Simulation summary

1. a-SiO₂ (4.1 Si-CH₃/nm²), C atom (in C6H10; bonded to 2 C, and to C of the surface) of reacted 3-hexyne (turned into C7H13 (with CH3 from the slab, on Si)), adsorbate coverage of 0.69 per nm²: HSE06 ΔSCF on r2SCAN+rVV10 geometries (remark: its lab check passed, but had no case like this; one small patch, and a learned potential made the glass; other products may be lower) core-level C 1s binding energy (from the vacuum level of the adsorbate-free surface, calibrated to one measured line) 289.57 eV
2. Sn at the Σ7 (213̄0)[0001] symmetric tilt grain boundary in hcp Ru, substitutional (Ru replaced), solute loading 3.28 atoms per nm²: r2SCAN + Landauer transport (remark: this method missed its lab check on pure metals' clean boundaries; may not be converged) specific resistance added to the clean boundary's 0.312 fΩ m², specific resistance 0.888 fΩ m², mean electron reflection probability 56.5 %, Landauer conductance per area 0.6368 ×10¹⁵ S/m²
3. Mo substituting for Si at the (103)[010] symmetric tilt grain boundary in C11b MoSi2, one antisite atom per 0.99 nm²: RPBE (remark: not checked against measurements) segregation energy from a substitutional site in bulk MoSi2 (negative if bound) (most stable site) -1.58 eV
4. Al(CH₃)₂I* on Cu(111): r2SCAN+rVV10//rev-vdW-DF2 (remark: the same calculation in rev-vdW-DF2 missed its lab check) adsorption energy (negative if bound) -2.05 eV, formation energy (against Al(s), CH4(g), HI(g) and H2(g)) -1.71 eV
5. corundum (Al₂O₃), C replacing O next to N replacing O, charge +1, spin 1, about C1 symmetry, nucleus: Al with 4 O at 1.75 to 2.18 Å, 1 N at 1.90 Å and 1 C at 2.02 Å, 2.02 Å from the atom with the most spin: hybrid DFT (HSE06) (remark: the ground state is unsure; the isotropic part lacks core polarization) isotropic ²⁷Al hyperfine coupling a -20.9 MHz, axial ²⁷Al hyperfine coupling b (A∥ = a + 2b) 4.06 MHz
6. monoclinic ZrO₂, C replacing O next to a H interstitial, lowest-energy structure taken separately for each charge: DD-r2SCAN (remark: not checked against measurements) relaxation volume (charge +3, Fermi level at the valence band top) 11.9 Å³, relaxation volume (charge +3, Fermi level at the conduction band bottom) 12.9 Å³, slope of the formation energy with tensile biaxial strain in the (001) plane (charge +3, Fermi level at the valence band top) 34 meV/%, slope of the formation energy with tensile strain under uniaxial stress along [100] (charge +3, Fermi level at the valence band top) -74 meV/%
7. Br-atom loss on electron ionization of gaseous CFBr₂I (products: CFBrI⁺ + Br + 2 e⁻): PBE0-D3(BJ)//ωB97X-D3(BJ) thermochemical threshold energy at 0 K 10.25 eV
8. uncovered (0001) surface of beta-phase Si₃N₄, etch step CCl4(g) → CCl3 (near the surface, with no covalent bond to it) + Cl (on 1 Si), where the CCl3 is held as a cation (CCl4 breaking its C-Cl bond), computational cell spanning 1.50 nm² in the surface plane: r2SCAN+rVV10 (remark: the surface is metastable, as it has a lower form; charges from the smooth valence density) total Bader charge of the atoms that came from the gas (with the products adsorbed) -0.38 e